First-principles data

the product complex of the gas-phase protolysis Ta((CH3)3CN)(N(CH3)2)3 + HCl → Ta((CH3)3CN)(N(CH3)2)2Cl + HN(CH3)2, singlet by PBE0-D3(BJ)//ωB97X-D3(BJ) (remark: not checked against measurements) => H − H(separated reactants) at 298 K -153.9 kJ mol⁻¹
reactant complex of the gas-phase ligand exchange Cu(P(CH3)3)(acac) + AlH3 → CuH(P(CH3)3) + AlH2(acac), singlet; acac: acetylacetonate by ωB97M-V//ωB97X-D3(BJ) (remark: not checked against measurements) => H − H(separated reactants) at 298 K -148.8 kJ mol⁻¹
pre-abstraction complex for Ta(CH3)3Cl2 + H → Ta(CH3)3Cl + HCl (gas phase), doublet by PW6B95-D3(BJ)//ωB97X-D3(BJ) (remark: not checked against measurements; strong spin-orbit coupling is left out) => H − H(separated reactants) at 298 K -5.9 kJ mol⁻¹
reactant adduct in the vapor-phase ligand-exchange step SnCl4 + Al(C2H5)3 → Sn(C2H5)Cl3 + Al(C2H5)2Cl, singlet by PW6B95-D3(BJ)//ωB97X-D3(BJ) (remark: not checked against measurements) => H − H(separated reactants) at 298 K -30.0 kJ mol⁻¹
product-side complex on the gas-phase silylation pathway from TiF4 + SiHCl3 to Ti(SiCl3)F3 + HF, singlet by PW6B95-D3(BJ)//ωB97X-D3(BJ) (remark: not checked against measurements) => H − H(separated reactants) at 298 K 151.7 kJ mol⁻¹
product adduct in the gas-phase ligand-exchange reaction of Rh(CH2CHCH2)(CO)2 with SiH2Cl2 to give RhCl(CO)2 and SiH2ClCH2CHCH2, singlet by PBE0-D3(BJ)//ωB97X-D3(BJ) (remark: not checked against measurements) => H − H(separated reactants) at 298 K -5.9 kJ mol⁻¹
product complex of the gas-phase reaction Si(CH3)2(N(CH3)2)2 + Si(CH3)(OSiH3)3 → Si(CH3)3(N(CH3)2) + Si(OSiH3)3(N(CH3)2), singlet; second reactant: a molecular model of a methyl; surface modeled: a low-k organosilicate by ωB97M-V//ωB97X-D3(BJ) (remark: not checked against measurements) => H − H(separated reactants) at 298 K -24.7 kJ mol⁻¹
product-side complex on the gas-phase silylation pathway from TiF4 + SiH2Cl2 to Ti(SiHCl2)F3 + HF, singlet by ωB97M-V//ωB97X-D3(BJ) (remark: not checked against measurements) => H − H(separated reactants) at 298 K 157.5 kJ mol⁻¹
reactant adduct in the vapor-phase ligand-exchange step MoO2Cl2 + Al(CH3)3 → MoO2(CH3)Cl + Al(CH3)2Cl, singlet by PW6B95-D3(BJ)//ωB97X-D3(BJ) (remark: not checked against measurements) => H − H(separated reactants) at 298 K -44.1 kJ mol⁻¹
reactant complex of the gas-phase oxidative addition Ru(PhEt) + HCl → RuH(PhEt)Cl, triplet; PhEt: ethylbenzene by PW6B95-D3(BJ)//ωB97X-D3(BJ) (ωB97X-V for some structures) (remark: not checked against measurements) => H − H(separated reactants) at 298 K -42.7 kJ mol⁻¹
product complex of the gas-phase protolysis Hf(N(CH3)2)4 + HCl → Hf(N(CH3)2)3Cl + HN(CH3)2, singlet by PW6B95-D3(BJ)//ωB97X-D3(BJ) (remark: not checked against measurements) => H − H(separated reactants) at 298 K -182.4 kJ mol⁻¹
reactant complex of the gas-phase abstraction CuCl + SiH3 → Cu + SiH3Cl, doublet by PW6B95-D3(BJ)//ωB97X-D3(BJ) (remark: not checked against measurements) => H − H(separated reactants) at 298 K -120.1 kJ mol⁻¹